{"formula": "cubic Ta", "sg": "Im-3m", "case": "substitutional gallium (Ga_Ta)", "xc": "r2SCAN + defect scattering theory", "specific residual resistivity (dilute limit) [μΩ cm per at.%]": 5.65}
{"formula": "CoSi", "sg": "P213", "case": "Cu on Si's site", "xc": "r2SCAN + defect scattering theory", "remark": "not checked against measurements; only the initial slope, as a whole at.% may add far less; may not be converged with the cell's size; its electronic state is unsure", "specific residual resistivity (dilute limit) [μΩ cm per at.%]": 395}
{"formula": "cubic Al2Y", "sg": "Fd-3m", "case": "chlorine in an interstitial position (Cl_i)", "xc": "LAK + defect scattering theory", "remark": "not checked against measurements", "specific residual resistivity (dilute limit) [μΩ cm per at.%]": 40.2}
{"formula": "orthorhombic TiSi2", "sg": "Cmcm", "case": "oxygen displaced off-center from the silicon lattice site, Si site, Wyckoff 4c, nearest neighbor Si, dNN = 2.38 Å", "xc": "LAK + defect scattering theory", "remark": "not checked against measurements", "direction-averaged residual resistivity per atomic percent in the dilute limit [μΩ cm per at.%]": 40.0}
{"formula": "trigonal Pt2Al3", "sg": "P-3m1", "case": "oxygen displaced off-center from the platinum lattice site", "xc": "LAK + defect scattering theory", "remark": "not checked against measurements", "direction-averaged residual resistivity per atomic percent in the dilute limit [μΩ cm per at.%]": 27.0}
{"formula": "cubic Al", "sg": "Fm-3m", "case": "substitutional cadmium (Cd_Al)", "xc": "r2SCAN + defect scattering theory", "specific residual resistivity (dilute limit) [μΩ cm per at.%]": 0.638}
{"formula": "cubic Ag", "sg": "Fm-3m", "case": "substitutional indium (In_Ag)", "xc": "r2SCAN + defect scattering theory", "specific residual resistivity (dilute limit) [μΩ cm per at.%]": 1.79}
{"formula": "tetragonal Al3Zr", "sg": "I4/mmm", "case": "titanium substitutional on zirconium (Ti_Zr), D0_23 structure", "xc": "PBEsol + defect scattering theory", "remark": "not checked against measurements", "direction-averaged residual resistivity per atomic percent in the dilute limit [μΩ cm per at.%]": 0.254}
{"formula": "cubic Mo3Si", "sg": "Pm-3n", "case": "phosphorus substitutional on molybdenum (P_Mo)", "xc": "RPBE + defect scattering theory", "remark": "not checked against measurements", "specific residual resistivity (dilute limit) [μΩ cm per at.%]": 15.2}
{"formula": "tetragonal W5Si3", "sg": "I4/mcm", "case": "carbon displaced off-center from the tungsten lattice site, the 16k W site", "xc": "r2SCAN + defect scattering theory", "remark": "not checked against measurements; spin-orbit coupling would change it", "direction-averaged residual resistivity per atomic percent in the dilute limit [μΩ cm per at.%]": 50.9, "a-axis residual resistivity per atomic percent in the dilute limit [μΩ cm per at.%]": 50.3, "dilute-limit defect resistivity per at.% for current along c [μΩ cm per at.%]": 52.1}
{"formula": "Ni3Si", "sg": "Pm-3m", "case": "interstitial Ni", "xc": "r2SCAN + defect scattering theory", "remark": "not checked against measurements; may not be converged with the cell's size; a host atom left its site as it relaxed; another form has nearly the same energy", "specific residual resistivity (dilute limit) [μΩ cm per at.%]": 47.9}
{"formula": "CuAl2", "sg": "I4/mcm", "case": "Ni on Cu's site", "xc": "RPBE + defect scattering theory", "remark": "not checked against measurements", "direction-averaged residual resistivity per atomic percent in the dilute limit [μΩ cm per at.%]": 0.593}